Calculated properties

Task: estimate the PBEsol result for BaIn2 (Imma).
Answer: compression modulus 36 GPa

Task: estimate the PBEsol result for Li2SiSeO6 (R3).
Answer: compression modulus 103 GPa

Q: What does r²SCAN give for Au2AlGaSSe3 (P1)?
A: The compression modulus is 29 GPa.

Task: estimate the MACE-MPA-0 (machine-learned potential) result for La2AlSi2 (Immm) (same cell size and shape as Sc2AlSi2).
Answer: compression modulus 220 GPa

Q: What does SevenNet-0 (machine-learned potential) give for Ti2NiSi2 (P4/mbm)?
A: The compression modulus is 183 GPa.

Q: What does MACE-MPA-0 (machine-learned potential) give for Ti5Ga (Cmmm)?
A: The compression modulus is 113 GPa.

Task: estimate the PET-OMat-S (machine-learned potential) result for Zn3HfSe2Br6 (P21/c).
Answer: compression modulus 18 GPa

Q: What does r²SCAN give for PtNi2CuAl4 (P4mm)?
A: The compression modulus is 170 GPa.

Q: What does r2SCAN+rVV10 give for SiSb4Se7 (P-3m1)?
A: The compression modulus is 38 GPa.

Q: What does MACE-MPA-0 (machine-learned potential) give for MgBi2O6 (Cmmm)?
A: The compression modulus is 114 GPa.

Task: estimate the PBEsol result for Ca7Bi3O2 (I4/mmm) (same cell size and shape as Sr7Bi3O2).
Answer: compression modulus 18 GPa

Q: What does SevenNet-l3i5 (machine-learned potential) give for Ti3GaC (Pm-3m)?
A: The compression modulus is 174 GPa.